In4Ni4BiSb3 [P-43m] by DFT-r2SCAN => enthalpy of formation -0.1 eV per atom
Cs2KRbAu4Se4 [Imm2], +1% uniaxial strain along [100] by DFT-HSE06 => computed Eg 2.6 eV
MgCdPd3Si [R3m] by BEEF-vdW => near-Fermi-level density of states (DOS, window half-width ≈ 0.4 eV) 0.297 states/eV per atom
CuInSiTe3Se [P1] by DFT-HSE06 => computed Eg 1.8 eV
Nb3Au2 [I4/mmm] by PET-OMat-S (machine-learned potential) => lowest Γ-point phonon frequency excluding acoustic modes (imaginary reported as negative) 82.29 1/cm
Mg4CdZnO6 [P-3m1] by SevenNet-0+D3(BJ) (machine-learned potential) => enthalpy of formation -2.3 eV per atom
Ba4SeTe3 [Pmmm], -2.4% biaxial strain in the (001) plane by r2SCANh => computed Eg 2.4 eV
In5GaN5As [P3m1] by DFT-PBEsol (remark: without LO-TO splitting) => ω_max(Γ) 600 1/cm
AgTlSe2 [R-3m], +1.2% biaxial strain in the (11-20) plane by DFT-HSE06 => lowest Γ-point phonon frequency excluding acoustic modes (imaginary reported as negative) -69.73 1/cm
SnReS4 [Cm] by r2SCAN+rVV10 => mean bond length between the Re site and its 6 nearest neighbours 2.396 Å
TiSn3S3Se5 [P3m1] by r2SCAN+D3(BJ) => computed Eg 0.6 eV
lithium strontium orthosilicate (Li2SrSiO4) [I-42m] by DFT (LDA) => enthalpy of formation -3.1 eV per atom
Ni5AuSn6 [R-3], -2.25% biaxial strain in the (0001) plane by PBEsol+DMFT => maximum long-time d-shell magnetic moment in the paramagnetic phase 0.066 Bohr magnetons, max. d-shell μ_inst 0.965 Bohr magnetons, m*/m_band 1.205
Zn2YSnN [P4/mmm] by DFT-PBEsol => enthalpy of formation -0.4 eV per atom
nickel disilicide (NiSi2) [Fm-3m] by DFT-PBEsol (remark: without LO-TO splitting) => ω_max(Γ) 331 1/cm
ZnLaCoAl2 [P4/mmm] by DFT-PBEsol => bulk modulus 92 GPa
Au2CdSnSe4 [I-42m] by SevenNet-l3i5 (machine-learned potential) => lowest Γ-point phonon frequency excluding acoustic modes (imaginary reported as negative) -33.86 1/cm
TiAuGa [F-43m], -2.4% biaxial strain in the (001) plane by DFT-r2SCAN => density 9.587 g cm⁻³, average distance from each atom to its closest neighbor 2.608 Å, shortest Ga–neighbor distance in the first coordination shell 2.608 Å, distance from gallium to the furthest atom in its first coordination sphere 2.608 Å, (001) out-of-plane strain 3.281 %
TaW3 [Immm], -1% biaxial strain in the (001) plane by DFT-r2SCAN (remark: without LO-TO splitting) => ω_max(Γ) 225 1/cm
Pt2S3Te [P3m1], -1.5% biaxial strain in the (0001) plane by r2SCAN+D3(BJ) => (0001) out-of-plane strain 3.308 %
MgNiSi [P4/nmm] by DFT-PBEsol => unit-cell parameter a 3.852 Å, cell parameter along the c axis 5.985 Å, density 4.155 g cm⁻³, average distance from each atom to its closest neighbor 2.454 Å
Y2Sc3N5 [C2/m] by DFT-PBEsol => enthalpy of formation -1.9 eV per atom
TiRuNiAl [F-43m] by DFT (LDA) => volume 13 Å³/atom
Mo2Pd5Ir [Amm2] by DFT-HSE06 => computed Eg 0.0 eV
TlHSe [Pm] by DFT-HSE06 => CBM effective mass 0.35 m_e
ScMnPb [P63/mmc] by r2SCAN+rVV10 => net spin moment 1.0 μB/atom
Be2HgZnSe4 [Cm] by MACE-MPA-0 (machine-learned potential) => lowest Γ-point phonon frequency excluding acoustic modes (imaginary reported as negative) 34.53 1/cm
BaCu2Si2N [Fmmm] by DFT-r2SCAN => near-Fermi-level density of states (DOS, window half-width ≈ 0.4 eV) 0.297 states/eV per atom, highest zone-center phonon frequency of the computed cell 943.1 1/cm
orthorhombic zirconium molybdate, +2% uniaxial strain along [001], other dimensions held by DFT-PBEsol (remark: without LO-TO splitting) => ω_max(Γ) 996 1/cm
Ge2Sn5Si [Cmm2], +3% biaxial strain in the (001) plane by GFN1-xTB (tight binding) (remark: doubtful: it relaxed to a cell whose proportions differ from the given one's by over 8%; without LO-TO splitting) => ω_max(Γ) 354 1/cm
TiMoN [P4/nmm] by WC => near-Fermi-level density of states (DOS, window half-width ≈ 0.2 eV) 0.617 states/eV per atom
ScZrRuCu [P4mm] by DFT-r2SCAN => near-Fermi-level density of states (DOS, window half-width ≈ 0.2 eV) 0.689 states/eV per atom, direction-averaged Drude plasma frequency 4.827 eV, Drude ħω_p (ab-plane component) 4.615 eV, intraband plasma energy for polarisation parallel to the c axis 5.223 eV, direction-averaged ρλ 10.36 10⁻¹⁶ Ω m², product of resistivity and electron mean free path in the ab plane 11.10 10⁻¹⁶ Ω m²